Simulation summary

Ir(CH$_{2}$CHCHCH$_{2}$)(ads) → Ir(CH$_{2}$CHCHCH)(ads) + H(ads) on the Ir(100) surface by harmonic transition-state theory on optB88-vdW//rev-vdW-DF2 (remark: the same calculation in rev-vdW-DF2 missed its lab check on barriers) => log10 of the forward rate constant in s⁻¹ (200 °C) 8.6, log10 of the forward rate constant in s⁻¹ (300 °C) 9.3, log10 of the forward rate constant in s⁻¹ (400 °C) 9.9, log10 of the backward rate constant in s⁻¹ (300 °C, per site at unit coverages) 7.8
gaseous CH2NH2, name: aminomethyl radical by binary-encounter-Bethe (BEB) theory on G0W0 levels//ωB97X-D3(BJ) (remark: not checked against measurements) => electron-impact ionization rate coefficient (Maxwellian electrons, kT = 2 eV) 4.1e-16 m³/s, electron-impact ionization rate coefficient (Maxwellian electrons, kT = 3 eV) 2.1e-15 m³/s, electron-impact ionization rate coefficient (Maxwellian electrons, kT = 5 eV) 9.9e-15 m³/s, electron-impact ionization rate coefficient (Maxwellian electrons, kT = 10 eV) 4.4e-14 m³/s
α-cristobalite SiO2(101) with 4.9 single silanols per nm², surface O atom (bonded to Si, and to Ta of the adsorbate; 0.1 Å above the adsorbate-free surface's top heavy atom) beside the adsorbed product of the step O-Ta(NMe2)4* + NH3 → O-Ta(NH2)(NMe2)3* + HNMe2 (earlier: Ta(NMe2)5 binds at O-H and loses NMe2 as HNMe2), coverage 0.61 per nm² by r²SCAN+rVV10 (remark: the product may have lower forms) => bond length O-Si 1.59 Å, bond length O-Ta (to the adsorbate) 1.98 Å
beta-Ga2O3 [C2/m], Hf on Ga's site next to a vacancy of Ga, on the Ga site with 4 O neighbours at a mean 1.84 Å and the Ga site with 4 O neighbours at a mean 1.84 Å, net spin 2 μB at charge 0 and 1 μB at charge -1 by HSE06 hybrid DFT (remark: it has rearranged away from the named sites; one charge is never the lowest (negative U)) => transition level above valence band (0/-1) 1.90 eV, transition level below conduction band (0/-1) 2.31 eV